Calculated properties

r2SCAN meta-GGA run on La2MgSb2 (P4/mbm) finished: density = 5.92 g/cm³, energy above competing phases = 124 meV/atom, cohesive energy = 4.04 eV/atom, states at Fermi level = 0.14 per eV per atom